DFT results

Q: What does r2SCAN shifted to the HSE06 gap + spin-orbit coupling give for WMo2Te6 [P-6m2]?
A: The refractive index at 589 nm (across c) is 4.95 and the refractive index at 589 nm (along c) is 3.76.

Task: estimate the r2SCAN+rVV10 shifted to the HSE06 gap result for C18H20N2S2 [P-1].
Answer: refractive index at 589 nm (at 46° from a) 1.60, refractive index at 589 nm (at 38° from b) 2.04 and refractive index at 589 nm (at 49° from a) 2.14

Task: estimate the r2SCAN+rVV10 shifted to the HSE06 gap result for Y2TmCs3S6 [C2/m].
Answer: refractive index at 589 nm (perpendicular to the ab plane) 2.22, refractive index at 589 nm (along b) 2.28 and refractive index at 589 nm (along a) 2.28

Q: What does r2SCAN shifted to the HSE06 gap give for dicalcium uranate [P2_1/c]?
A: The refractive index at 589 nm (at 9° from a) is 1.91, the refractive index at 589 nm (along b) is 2.01 and the refractive index at 589 nm (nearly perpendicular to the ab plane) is 2.02.

Task: estimate the r2SCAN shifted to the HSE06 gap result for AgPtS2O8 [C2/m].
Answer: refractive index at 589 nm (along b) 2.04, refractive index at 589 nm (at 43° from a) 2.04 and refractive index at 589 nm (at 46° from c) 2.22

Task: estimate the r2SCAN+U shifted to the HSE06 gap result for Ni2CeBa3O8 [P-3m1].
Answer: refractive index at 589 nm (across c) 2.10 and refractive index at 589 nm (along c) 2.35

Task: estimate the r2SCAN shifted to the HSE06 gap result for Ag6BaO4 [Pnna].
Answer: refractive index at 589 nm (along a) 2.66, refractive index at 589 nm (along b) 2.68 and refractive index at 589 nm (along c) 2.65

Task: estimate the r2SCAN+rVV10 shifted to the HSE06 gap result for EuNa4Si2Se6 [C2].
Answer: refractive index at 589 nm (perpendicular to the ab plane) 2.10, refractive index at 589 nm (along b) 2.26 and refractive index at 589 nm (along a) 2.26

Q: What does r2SCAN shifted to the HSE06 gap give for Pb2BaF6 [C2/m]?
A: The refractive index at 589 nm (at 8° from c) is 1.62, the refractive index at 589 nm (along b) is 1.63 and the refractive index at 589 nm (nearly perpendicular to the bc plane) is 1.64.

Task: estimate the r2SCAN+rVV10 shifted to the HSE06 gap result for C5H9ClN6O2 [P2_1].
Answer: refractive index at 589 nm (at 56° from c) 1.61, refractive index at 589 nm (along b) 1.81 and refractive index at 589 nm (at 32° from a) 2.14

Q: What does r2SCAN+rVV10 shifted to the HSE06 gap give for OsPbLi2Cl8 [P-1]?
A: The refractive index at 589 nm (at 17° from c) is 1.80, the refractive index at 589 nm (at 41° from b) is 1.89 and the refractive index at 589 nm (nearly perpendicular to the bc plane) is 2.22.

Task: estimate the r2SCAN+rVV10 shifted to the HSE06 gap result for Ag2CaGeSe4 [I222].
Answer: refractive index at 589 nm (along a) 3.17, refractive index at 589 nm (along b) 2.80 and refractive index at 589 nm (along c) 3.22

Q: What does r2SCAN shifted to the HSE06 gap give for K3IrF8 [I4/mmm]?
A: The refractive index at 589 nm (across c) is 1.60 and the refractive index at 589 nm (along c) is 1.61.

Q: What does r2SCAN+rVV10 shifted to the HSE06 gap give for C26H36Al2Cl6N2 [P-1]?
A: The refractive index at 589 nm (at 48° from c) is 1.33, the refractive index at 589 nm (at 37° from a) is 1.64 and the refractive index at 589 nm (nearly perpendicular to the ac plane) is 1.76.

Q: What does r2SCAN shifted to the HSE06 gap give for ordered Ba1.5Ca0.5PN3 [P-3m1]?
A: The refractive index at 589 nm (across c) is 2.25 and the refractive index at 589 nm (along c) is 2.06.

Q: What does r2SCAN+U shifted to the HSE06 gap give for SrCr2P4O14 [P-1]?
A: The refractive index at 589 nm (at 50° from b) is 1.70, the refractive index at 589 nm (at 23° from c) is 1.72 and the refractive index at 589 nm (at 37° from a) is 1.73.

Q: What does r2SCAN+rVV10 shifted to the HSE06 gap give for ordered TlIn0.5Ga0.5Br3 [R-3]?
A: The refractive index at 589 nm (across c) is 2.56 and the refractive index at 589 nm (along c) is 2.33.

Q: What does r2SCAN+rVV10 shifted to the HSE06 gap give for C15H14BrNO [P-1]?
A: The refractive index at 589 nm (at 6° from b) is 1.71, the refractive index at 589 nm (at 32° from a) is 1.86 and the refractive index at 589 nm (at 46° from c) is 1.90.

Q: What does r2SCAN+rVV10 shifted to the HSE06 gap give for BaRbPSe4 [P2_1/m]?
A: The refractive index at 589 nm (at 47° from c) is 2.28, the refractive index at 589 nm (at 29° from a) is 2.34 and the refractive index at 589 nm (along b) is 2.39.

Task: estimate the r2SCAN+U+rVV10 shifted to the HSE06 gap result for Fr2VI5 [Fmm2].
Answer: refractive index at 589 nm (along a) 2.17, refractive index at 589 nm (along b) 2.06 and refractive index at 589 nm (along c) 2.09

Q: What does r2SCAN+rVV10 shifted to the HSE06 gap give for Tl2SeHI [P2_1/m]?
A: The refractive index at 589 nm (at 7° from a) is 2.84, the refractive index at 589 nm (nearly perpendicular to the ab plane) is 3.09 and the refractive index at 589 nm (along b) is 3.30.

Q: What does r2SCAN+rVV10 shifted to the HSE06 gap give for C11H10BrN3O [P-1]?
A: The refractive index at 589 nm (at 48° from a) is 1.59, the refractive index at 589 nm (at 23° from b) is 1.87 and the refractive index at 589 nm (at 46° from a) is 2.10.

Task: estimate the r2SCAN+rVV10 shifted to the HSE06 gap result for AuRbSiS3 [C2/m].
Answer: refractive index at 589 nm (at 3° from a) 2.06, refractive index at 589 nm (along b) 2.24 and refractive index at 589 nm (nearly perpendicular to the ab plane) 2.35

Q: What does r2SCAN shifted to the HSE06 gap give for Al11ZnLaO19 [P6_3mc]?
A: The refractive index at 589 nm (across c) is 1.75 and the refractive index at 589 nm (along c) is 1.74.